{"compound": "hexagonal manganese telluride", "method": "hybrid DFT (HSE06)", "magnetization M [μB/atom]": 0.00}
{"compound": "CaAuGa", "space_group": "Pnma", "method": "DFT (r2SCAN)", "solar absorptivity of a planar surface [%]": 40, "−ε′/ε″ (633 nm)": 0.00, "optical reflectivity at a wavelength of 633 nm [%]": 49, "luminous transmittance T_lum at a film thickness of 10 nm [%]": 26}
{"compound": "lithium chromate(V) (Li3CrO4)", "space_group": "P2/c", "method": "r2SCAN+U", "maximum atomic magnetic moment μ_max [Bohr magnetons]": 0.96, "spontaneous magnetization [T]": 0.18, "energy by which FM order is favored over the best competing order [meV per magnetic atom]": 2}
{"compound": "Mg2TlPb", "space_group": "Fm-3m", "method": "DFT (r2SCAN)", "energy above the lowest-energy combination of other phases [meV/atom]": 77, "DOS at the Fermi level [per eV per atom]": 0.38}
{"compound": "Sr2CdP2", "space_group": "Pmmn", "method": "DFT (r2SCAN)", "average volume per atom [A^3/atom]": 27.0}
{"compound": "LuMgSn", "space_group": "I4/mmm", "method": "r2SCAN+rVV10", "bandwidth of hyperbolic dispersion [eV]": 0.00, "chroma": 6, "perceptual lightness L*": 75, "a* value": -5, "CIE 1976 colour parameter b*": 2, "lowest plasma energy Ep over electric-field directions [eV]": 2.33}
{"compound": "Y3ScO6", "space_group": "Ia-3", "method": "r2SCAN, of the electrons alone, at long wavelengths", "refractive index (RI)": 1.971, "birefringence": 0.000}
{"compound": "BaAg2GaAs", "space_group": "I4mm", "method": "r2SCAN+rVV10", "formation energy from the elements [eV atom⁻¹]": -0.53}